DFT results

HfZrSe<sub>2</sub>Te<sub>2</sub> in C2/m, sheet, 2-layer
functional: PBE+D3(BJ)
work function Φ: 4.90 eV

SiSn (11-20) surface in P6<sub>3</sub>/mmc, 7.6 Å thin film
functional: PBE
work function Φ: 4.45 eV